DFT results

Zr3Sn in #225, uniaxial [111] strain of +3%; SevenNet-0 (machine-learned potential) (remark: without LO-TO splitting); highest optical phonon frequency at Γ: 151 cm^-1
InGa5Te6, sheet, ε_biax = +1.2% in plane; PBEsol; IP: 5.10 eV
W4SSe7 in #8, uniaxial [100] strain of +3%; LDA; theoretical smallest direct gap: 1.247 eV
Zr2Mo2C3Si in #186, uniaxial [0001] strain of -3%; PET-MAD-S 1.6 (machine-learned potential); E(ε) − E(0): 7.249 meV per atom; uniaxial tensile stress (negative in compression): -6.110 GPa
Na9Ga4 in #63, -4.5% isotropic strain within the (001) plane; r²SCAN; N(E) within ~0.4 eV of EF: 0.426 states/eV per atom; average in-plane stress (tensile positive): -2.436 GPa
HgCdTe2 in #115, keeping the HgZnTe2 lattice; PBE; mean NN distance: 2.768 Å; mean Cd-site bond distance (CN = 4): 2.763 Å
lutetium monosulfide in #225, keeping the YS lattice; PBE; N(E) within ~0.2 eV of EF: 0.474 states/eV per atom; average vF: 8.300 10⁵ m/s; arithmetic mean of the Voigt and Reuss shear moduli: 27.96 GPa; Young's modulus E in the Hill approximation: 74.24 GPa; second-order elastic constant C11: 177.7 GPa; second-order elastic constant C12: 18.89 GPa
t-zirconium dioxide; optB88-vdW; me*: 0.83 m_0